DFT results

tetragonal V8Cr [I4/mmm], (100) slab, 13.3 Å thin film / r²SCAN / electronic density of states near the Fermi level (within about 0.2 eV): 1.156 states/eV per atom
Al2Cu, slab model of the (010) surface, parent-cubic {110} orientation, thickness of about 8 Å, with replacement of the outermost copper by ruthenium / HSE / workfunction: 4.35 eV